First-principles data

crystal, symmetry, case, functional, remark, result
AgMnO4, P21/c, electrons, HSE06 + SOC, -, S at carrier concentration 1e+18 cm⁻³ and T = 600 K -760 uV/K; S at carrier concentration 1e+19 cm⁻³ and T = 600 K -562 uV/K; S at carrier concentration 1e+20 cm⁻³ and T = 600 K -364 uV/K; S at carrier concentration 1e+21 cm⁻³ and T = 600 K -169 uV/K
ZnH2Se2O8, P21/c, negative charge carriers (e⁻), HSE06 + SOC, -, S at carrier concentration 1e+18 cm⁻³ and T = 600 K -500 uV/K; S at carrier concentration 1e+19 cm⁻³ and T = 600 K -304 uV/K; S at carrier concentration 1e+20 cm⁻³ and T = 600 K -128 uV/K
Ag2PdP2O7, C2/c, holes, r²SCAN + SOC, "The undoped crystal's own electrons and holes change the coefficient by 10 μV/K or more up to 10¹⁸ per cm³ at 900 K, and the second set's often at heavier doping and lower temperature too. Those values hang on the gap, and on giving electrons and holes the same relaxation time. r2SCAN usually makes a gap too narrow. HSE06 gives these bands a gap of 3.13 eV", S at carrier concentration 1e+18 cm⁻³ and T = 600 K 737 uV/K; S at carrier concentration 1e+19 cm⁻³ and T = 600 K 538 uV/K; S at carrier concentration 1e+20 cm⁻³ and T = 600 K 342 uV/K; S at carrier concentration 1e+21 cm⁻³ and T = 600 K 151 uV/K
K2PbP4O12, I-4, holes, r²SCAN + SOC, -, S at carrier concentration 1e+18 cm⁻³ and T = 600 K 666 uV/K; S at carrier concentration 1e+19 cm⁻³ and T = 600 K 468 uV/K; S at carrier concentration 1e+20 cm⁻³ and T = 600 K 275 uV/K; S at carrier concentration 1e+21 cm⁻³ and T = 600 K 110 uV/K
Cu2CdSiTeS3, Cm, electrons, r²SCAN + SOC, -, S at carrier concentration 1e+18 cm⁻³ and T = 600 K -392 uV/K; S at carrier concentration 1e+19 cm⁻³ and T = 600 K -207 uV/K; S at carrier concentration 1e+20 cm⁻³ and T = 600 K -96 uV/K
Ba3Sn2 intermetallic, P43212, holes in the valence band, HSE06 + SOC, -, S at carrier concentration 1e+18 cm⁻³ and T = 600 K 384 uV/K; S at carrier concentration 1e+19 cm⁻³ and T = 600 K 507 uV/K; S at carrier concentration 1e+20 cm⁻³ and T = 600 K 315 uV/K; S at carrier concentration 1e+21 cm⁻³ and T = 600 K 123 uV/K
niobium cobalt silicide NbCoSi, Pnma, negative charge carriers (e⁻), r²SCAN + SOC, "The undoped crystal's own electrons and holes change the coefficient by 10 μV/K or more up to 10²¹ per cm³ at 300 K, up to 10²¹ at 600 K and up to 10²¹ at 900 K, and the second set's often at heavier doping and lower temperature too. Those values, of which some even have their sign reversed, hang on the overlap, and on giving electrons and holes the same relaxation time", S at carrier concentration 1e+18 cm⁻³ and T = 600 K 2 uV/K; S at carrier concentration 1e+19 cm⁻³ and T = 600 K 2 uV/K; S at carrier concentration 1e+20 cm⁻³ and T = 600 K 2 uV/K; S at carrier concentration 1e+21 cm⁻³ and T = 600 K -10 uV/K
K2Cd(N3)4, C2/m, electrons, r²SCAN + SOC, -, S at carrier concentration 1e+18 cm⁻³ and T = 600 K -746 uV/K; S at carrier concentration 1e+19 cm⁻³ and T = 600 K -548 uV/K; S at carrier concentration 1e+20 cm⁻³ and T = 600 K -349 uV/K; S at carrier concentration 1e+21 cm⁻³ and T = 600 K -143 uV/K
lanthanum aluminum hydride LaAlH6, R-3m, negative charge carriers (e⁻), HSE06 + SOC, -, S at carrier concentration 1e+18 cm⁻³ and T = 600 K -592 uV/K; S at carrier concentration 1e+19 cm⁻³ and T = 600 K -398 uV/K; S at carrier concentration 1e+20 cm⁻³ and T = 600 K -226 uV/K; S at carrier concentration 1e+21 cm⁻³ and T = 600 K -98 uV/K
double perovskite La2MgSnO6, -, negative charge carriers (e⁻), r²SCAN + SOC, -, S at carrier concentration 1e+18 cm⁻³ and T = 600 K -533 uV/K; S at carrier concentration 1e+19 cm⁻³ and T = 600 K -337 uV/K; S at carrier concentration 1e+20 cm⁻³ and T = 600 K -155 uV/K; S at carrier concentration 1e+21 cm⁻³ and T = 600 K -31 uV/K
strontium magnesium tungsten nitride Sr2MgWN4, Pmmn, holes in the valence band, HSE06 + SOC, -, S at carrier concentration 1e+18 cm⁻³ and T = 600 K 752 uV/K; S at carrier concentration 1e+19 cm⁻³ and T = 600 K 554 uV/K; S at carrier concentration 1e+20 cm⁻³ and T = 600 K 359 uV/K; S at carrier concentration 1e+21 cm⁻³ and T = 600 K 180 uV/K
cesium silver bismuth chloride double perovskite, Fm-3m, holes in the valence band, r²SCAN + SOC, -, S at carrier concentration 1e+18 cm⁻³ and T = 600 K 620 uV/K; S at carrier concentration 1e+19 cm⁻³ and T = 600 K 423 uV/K; S at carrier concentration 1e+20 cm⁻³ and T = 600 K 232 uV/K; S at carrier concentration 1e+21 cm⁻³ and T = 600 K 60 uV/K
Ba4YSbO8, Cmmm, negative charge carriers (e⁻), HSE06 + SOC, -, S at carrier concentration 1e+18 cm⁻³ and T = 600 K -510 uV/K; S at carrier concentration 1e+19 cm⁻³ and T = 600 K -314 uV/K; S at carrier concentration 1e+20 cm⁻³ and T = 600 K -139 uV/K
gamma-barium pentafluoroaluminate, -, negative charge carriers (e⁻), r²SCAN + SOC, -, S at carrier concentration 1e+18 cm⁻³ and T = 600 K -497 uV/K; S at carrier concentration 1e+19 cm⁻³ and T = 600 K -302 uV/K; S at carrier concentration 1e+20 cm⁻³ and T = 600 K -126 uV/K
Ta2NbO7F, Cmmm, electrons, r²SCAN + SOC, -, S at carrier concentration 1e+18 cm⁻³ and T = 600 K -587 uV/K; S at carrier concentration 1e+19 cm⁻³ and T = 600 K -391 uV/K; S at carrier concentration 1e+20 cm⁻³ and T = 600 K -212 uV/K; S at carrier concentration 1e+21 cm⁻³ and T = 600 K -64 uV/K
kieserite-type MgSeO4·H2O, C2/c, negative charge carriers (e⁻), r²SCAN + SOC, -, S at carrier concentration 1e+18 cm⁻³ and T = 600 K -507 uV/K; S at carrier concentration 1e+19 cm⁻³ and T = 600 K -311 uV/K; S at carrier concentration 1e+20 cm⁻³ and T = 600 K -134 uV/K
rubidium dysprosium sulfide RbDyS2, R-3m, negative charge carriers (e⁻), r²SCAN + SOC, -, S at carrier concentration 1e+18 cm⁻³ and T = 600 K -622 uV/K; S at carrier concentration 1e+19 cm⁻³ and T = 600 K -424 uV/K; S at carrier concentration 1e+20 cm⁻³ and T = 600 K -232 uV/K; S at carrier concentration 1e+21 cm⁻³ and T = 600 K -81 uV/K
barium magnesium oxide BaMg2O3, Immm, negative charge carriers (e⁻), r²SCAN + SOC, -, S at carrier concentration 1e+18 cm⁻³ and T = 600 K -522 uV/K; S at carrier concentration 1e+19 cm⁻³ and T = 600 K -326 uV/K; S at carrier concentration 1e+20 cm⁻³ and T = 600 K -150 uV/K; S at carrier concentration 1e+21 cm⁻³ and T = 600 K -54 uV/K
Li6Nb2O7, P-1, holes, r²SCAN + SOC, "The undoped crystal's own electrons and holes change the coefficient by 10 μV/K or more up to 10¹⁹ per cm³ at 600 K and up to 10²⁰ at 900 K, and the second set's often at heavier doping and lower temperature too. Those values hang on the gap, and on giving electrons and holes the same relaxation time. r2SCAN usually makes a gap too narrow. HSE06 gives these bands a gap of 1.28 eV", S at carrier concentration 1e+18 cm⁻³ and T = 600 K 117 uV/K; S at carrier concentration 1e+19 cm⁻³ and T = 600 K 422 uV/K; S at carrier concentration 1e+20 cm⁻³ and T = 600 K 341 uV/K; S at carrier concentration 1e+21 cm⁻³ and T = 600 K 150 uV/K
Ruddlesden-Popper Sr2HfO4, I4/mmm, negative charge carriers (e⁻), r²SCAN + SOC, -, S at carrier concentration 1e+18 cm⁻³ and T = 600 K -581 uV/K; S at carrier concentration 1e+19 cm⁻³ and T = 600 K -383 uV/K; S at carrier concentration 1e+20 cm⁻³ and T = 600 K -188 uV/K; S at carrier concentration 1e+21 cm⁻³ and T = 600 K -43 uV/K
lanthanum yttrium oxide LaY15O24, C2, holes in the valence band, r²SCAN + SOC, "The holes are so heavy that they may hop rather than move in bands, which the calculation assumes", S at carrier concentration 1e+18 cm⁻³ and T = 600 K 796 uV/K; S at carrier concentration 1e+19 cm⁻³ and T = 600 K 598 uV/K; S at carrier concentration 1e+20 cm⁻³ and T = 600 K 400 uV/K; S at carrier concentration 1e+21 cm⁻³ and T = 600 K 204 uV/K
calcium aluminum oxide Ca11Al14O32, C2, negative charge carriers (e⁻), HSE06 + SOC, -, S at carrier concentration 1e+18 cm⁻³ and T = 600 K -503 uV/K; S at carrier concentration 1e+19 cm⁻³ and T = 600 K -307 uV/K; S at carrier concentration 1e+20 cm⁻³ and T = 600 K -132 uV/K
thallium tetrafluoroaluminate (TlAlF4), C2/c, negative charge carriers (e⁻), r²SCAN + SOC, -, S at carrier concentration 1e+18 cm⁻³ and T = 600 K -683 uV/K; S at carrier concentration 1e+19 cm⁻³ and T = 600 K -485 uV/K; S at carrier concentration 1e+20 cm⁻³ and T = 600 K -288 uV/K; S at carrier concentration 1e+21 cm⁻³ and T = 600 K -110 uV/K
barium strontium tin oxide Ba3SrSn2O6, P-3m1, holes in the valence band, HSE06 + SOC, -, S at carrier concentration 1e+18 cm⁻³ and T = 600 K 577 uV/K; S at carrier concentration 1e+19 cm⁻³ and T = 600 K 380 uV/K; S at carrier concentration 1e+20 cm⁻³ and T = 600 K 195 uV/K; S at carrier concentration 1e+21 cm⁻³ and T = 600 K 70 uV/K
Sr4Bi2O, I4mm, electrons, HSE06 + SOC, -, S at carrier concentration 1e+18 cm⁻³ and T = 600 K -432 uV/K; S at carrier concentration 1e+19 cm⁻³ and T = 600 K -242 uV/K; S at carrier concentration 1e+20 cm⁻³ and T = 600 K -106 uV/K
K2Au2P2Se6, C2/m, holes in the valence band, HSE06 + SOC, -, S at carrier concentration 1e+18 cm⁻³ and T = 600 K 656 uV/K; S at carrier concentration 1e+19 cm⁻³ and T = 600 K 458 uV/K; S at carrier concentration 1e+20 cm⁻³ and T = 600 K 262 uV/K; S at carrier concentration 1e+21 cm⁻³ and T = 600 K 84 uV/K
Ga2Te2S, Imm2, holes, HSE06 + SOC, -, S at carrier concentration 1e+18 cm⁻³ and T = 600 K 593 uV/K; S at carrier concentration 1e+19 cm⁻³ and T = 600 K 398 uV/K; S at carrier concentration 1e+20 cm⁻³ and T = 600 K 226 uV/K; S at carrier concentration 1e+21 cm⁻³ and T = 600 K 101 uV/K
SrCuScTe2S, Cmcm, holes, r²SCAN + SOC, "The undoped crystal's own electrons and holes change the coefficient by 10 μV/K or more up to 10¹⁸ per cm³ at 600 K and up to 10¹⁹ at 900 K, and the second set's often at heavier doping and lower temperature too. Those values hang on the gap, and on giving electrons and holes the same relaxation time. r2SCAN usually makes a gap too narrow. HSE06 gives these bands a gap of 0.90 eV", S at carrier concentration 1e+18 cm⁻³ and T = 600 K 410 uV/K; S at carrier concentration 1e+19 cm⁻³ and T = 600 K 324 uV/K; S at carrier concentration 1e+20 cm⁻³ and T = 600 K 161 uV/K; S at carrier concentration 1e+21 cm⁻³ and T = 600 K 59 uV/K
ordered Hf0.5Ti0.5O2, P1, negative charge carriers (e⁻), r²SCAN + SOC, "The electrons are so heavy that they may hop rather than move in bands, which the calculation assumes", S at carrier concentration 1e+18 cm⁻³ and T = 600 K -770 uV/K; S at carrier concentration 1e+19 cm⁻³ and T = 600 K -571 uV/K; S at carrier concentration 1e+20 cm⁻³ and T = 600 K -373 uV/K; S at carrier concentration 1e+21 cm⁻³ and T = 600 K -173 uV/K
K4SiO4, P21/c, holes, HSE06 + SOC, "The holes are so heavy that they may hop rather than move in bands, which the calculation assumes", S at carrier concentration 1e+18 cm⁻³ and T = 600 K 827 uV/K; S at carrier concentration 1e+19 cm⁻³ and T = 600 K 628 uV/K; S at carrier concentration 1e+20 cm⁻³ and T = 600 K 430 uV/K; S at carrier concentration 1e+21 cm⁻³ and T = 600 K 231 uV/K
magnesium aluminum selenide MgAl2Se4, I-4, negative charge carriers (e⁻), HSE06 + SOC, -, S at carrier concentration 1e+18 cm⁻³ and T = 600 K -503 uV/K; S at carrier concentration 1e+19 cm⁻³ and T = 600 K -311 uV/K; S at carrier concentration 1e+20 cm⁻³ and T = 600 K -156 uV/K; S at carrier concentration 1e+21 cm⁻³ and T = 600 K -60 uV/K
BaAl2Sb2O7, R32, holes in the valence band, r²SCAN + SOC, -, S at carrier concentration 1e+18 cm⁻³ and T = 600 K 728 uV/K; S at carrier concentration 1e+19 cm⁻³ and T = 600 K 530 uV/K; S at carrier concentration 1e+20 cm⁻³ and T = 600 K 335 uV/K; S at carrier concentration 1e+21 cm⁻³ and T = 600 K 163 uV/K